formula	symmetry	system	theory	remark	result
Co1 O10 P2 Ti2	P2₁/c, No. 14	neutral vacant oxygen site, site 4e at 0.06 0.75 0.41, O-rich	r²SCAN+U	-	formation enthalpy 4.95 eV
B3 beryllium monosulfide(211) slab	-	terminated by half a plane of BeS, with BeS beneath, from the bulk band edges	DFT (r2SCAN)	-	ionization potential 6.39 eV
Ba3V2O8	R-3m	C on O's site, site 6c at 0 0 0.33	hybrid DFT (HSE06)	-	(1−/2−) defect level above the top of the valence band 3.90 eV; (1−/2−) defect level below the bottom of the conduction band 1.49 eV
Al₃.₇₅Ir₀.₂₅C₃	R3̄m, No. 166	chemically disordered alloy	DFT (r2SCAN)	-	mixing enthalpy 62.9 meV/atom; mixing enthalpy interaction parameter 1.878 eV per shared site; net magnetic spin moment μ_spin 0.00 μB per atom; density 3.79 g/cc; (V − V_Vegard)/V_Vegard 0.6 %
Cu2 Na2 S4 Zr1(201̄) slab	C2/m, No. 12	Cu-terminated, with Na beneath	DFT (r2SCAN)	-	outward relaxation of surface Cu atoms relative to the slab center -0.39 Å
C₁₀H₁₄Cu₂I₂N₄Se₂	P2₁/c, No. 14	vacant copper site, in equilibrium with the phases into which the crystal would decompose	r²SCAN+rVV10 with HSE06 band edges	further charges may be stable	defect formation enthalpy with the Fermi energy at midgap -0.76 eV
Ag2 Cd1 S4 Sn1(103) slab	I4̄2m, No. 121	Ag-terminated, with S beneath, from the bulk band edges	r²SCAN+rVV10	-	electron affinity χ 5.13 eV
Lu2 O5 Zr1	Cmcm, No. 63	zirconium self-interstitial	r²SCAN with HSE06 band edges	further charges may be stable	unpaired electron number in the q = +4 state 0.00; unpaired electron number in the q = +3 state 1; unpaired electron number in the q = +1 state 1; unpaired electron number in the q = 0 state 0.00; unpaired electron number in the q = -1 state 1; unpaired electron number in the q = -2 state 0.00
YCuIn	P-62m	(10-10) surface, ending in In over Cu and, on the other side, ending in YCuIn over In	DFT (r2SCAN)	-	mean surface excess energy per unit area 1.40 J m-2; azimuthally averaged mean surface stress (tensile > 0) 0.9 N/m
LuNbO₄ (lutetium orthoniobate)	P2/c, No. 13	cobalt at the niobium position	r²SCAN with HSE06 band edges	further charges may be stable	(1+/0) defect level above the top of the valence band 1.05 eV; donor ionization energy (1+/0) 3.92 eV; acceptor ionization energy (0/1−) 1.71 eV; (0/1−) defect level below the bottom of the conduction band 3.27 eV; (1−/2−) defect level above the top of the valence band 2.41 eV; (1−/2−) defect level below the bottom of the conduction band 2.56 eV
Ag1 In1 S5 Zn3	P1, No. 1	antisite zinc on the indium sublattice, site 1a at 0.5 0.74 0.2	r²SCAN with HSE06 band edges	further charges may be stable	unpaired electron number in the q = 0 state 1; unpaired electron number in the q = -1 state 0.00
m-hafnium(IV) oxide	-	lutetium at the hafnium position complexed with carbon at the oxygen position	DFT (r2SCAN)	-	energy of the lowest-lying structure found with net charge -3 and pair distance 3.84 Å, referenced to the closest pair -0.51 eV; energy of the lowest-lying structure found with net charge -3 and pair distance 4.02 Å, referenced to the closest pair -0.47 eV; energy of the lowest-lying structure found with net charge -3 and pair distance 4.24 Å, referenced to the closest pair -0.46 eV; energy of the lowest-lying structure found with net charge -3 and pair distance 4.36 Å, referenced to the closest pair -0.51 eV; energy of the lowest-lying structure found with net charge -3 and pair distance 4.45 Å, referenced to the closest pair -0.46 eV; energy of the lowest-lying structure found with net charge -3 and pair distance 4.49 Å, referenced to the closest pair -0.34 eV
Ba3Gd2O7	I4/mmm	(105) surface, ending in half a plane of Ba over BaGd2O2	DFT (r2SCAN)	-	vacuum work function 3.18 eV
Ba1 Bi1 F1 Se2	P4/nmm, No. 129	vacant selenium site, site 2c at 0.25 0.25 0.8	DD-RSH-CAM	further charges may be stable; By its imaginary polar vibration the perfect crystal would distort at 0 K, and these numbers are for the undistorted form	(2+/1+) defect level above the top of the valence band 0.99 eV; (2+/1+) defect level below the bottom of the conduction band 0.00 eV; (1+/0) defect level above the top of the valence band 0.99 eV; donor ionization energy (1+/0) 0.00 eV
Be1 Hg1 Se2	I4̄2d, No. 122	vacant selenium site	DD-RSH-CAM	-	(2+/0) defect level above the top of the valence band 1.10 eV; (2+/0) defect level below the bottom of the conduction band 1.07 eV
VF4	P21/c	(31-1) surface, ending in F (out of V2F2) over 2 F, F, V2F (out of V2F2) and F	r²SCAN+U+rVV10	-	outward relaxation of surface F atoms relative to the slab center -0.17 Å
C12 La21 Mn8 Sn7(100) slab	Fm3̄m, No. 225	La₅Sn₅-terminated, with 2 C beneath and, on the other side, terminated by 2 C, with 4 La beneath	DFT (r2SCAN)	-	mean surface excess energy per unit area 0.91 J m-2; azimuthally averaged mean surface stress (tensile > 0) 0.6 N/m
monoclinic zirconium(IV) oxide	-	lanthanum at the zirconium position complexed with calcium at the zirconium position	hybrid DFT (HSE06)	the host may rearrange around Ca_Zr–La_Zr(-1)	total magnetization for charge state q = -1 0 Bohr magnetons
Ge2 O8 Sc1 Ta1(100) slab	I4̄m2, No. 119	O-terminated, with O and ScGe₂TaO₄ beneath, from the bulk band edges	DFT (r2SCAN)	-	electron affinity χ 3.71 eV
beta-plumbous oxide	Pbcm, No. 57	bismuth at the lead position, in the growth that favours it most	r²SCAN+rVV10 with HSE06 band edges	further charges may be stable	defect formation enthalpy with the Fermi energy at midgap -0.43 eV
Cu(SCN)₂ (copper dithiocyanate)	P1̄, No. 2	(001) surface plane, S-terminated, with C beneath	r²SCAN+rVV10	-	surface formation energy 0.12 J m-2
21R-SiC	R3m	C vacancy, site 3a at 0 0 0.13	r²SCAN with HSE06 band edges	-	unpaired electron number in the q = +2 state 0.00; unpaired electron number in the q = +1 state 1; unpaired electron number in the q = 0 state 0.00
As4 Be1 Sn2 Zn1	I4̄, No. 82	hydrogen interstitial	r²SCAN with HSE06 band edges	-	(1+/1−) defect level above the top of the valence band 0.77 eV; (1+/1−) defect level below the bottom of the conduction band 0.38 eV
α-gallium sesquioxide	-	zinc at the gallium position	hybrid DFT (HSE06)	-	photoluminescence linewidth at 300 K for recombination of a conduction-band electron with the defect in charge state 0 0.55 eV